HSE06 ΔSCF on r²SCAN+rVV10 geometries run on bare In₀.₅Ga₀.₅As (110) substrate, surface Ga atom (bonded to 3 As, and to N of the adsorbate; 0.6 Å below the adsorbate-free surface's top heavy atom) beside intact adsorbed N2H4, coverage 0.69 per nm² (remark: its lab check passed, but had no case like this; the alloy is an ordered stand-in) finished: XPS chemical shift of Ga 2p3/2 from the substrate component = -0.02 eV
r²SCAN ΔSCF on r²SCAN+rVV10 geometries run on clean β-Ga₂O₃(010) surface, surface Ga atom (bonded to 5 O; 1.7 Å below the adsorbate-free surface's top heavy atom) beside reacted AlMe3 (split into C2H6Al (on Ga and O) and CH3 (on Ga)), coverage 0.73 per nm² (remark: its lab check passed, but had no case like this; the surface is metastable, as it has a lower form; other products may be lower) finished: XPS chemical shift of Ga 2p3/2 from the substrate component = 0.45 eV, Ga 2p3/2 XPS shift due to initial-state effects, measured from the substrate's own peak = 0.49 eV, screening component of the substrate-referenced gallium 2p3/2 binding-energy shift = -0.04 eV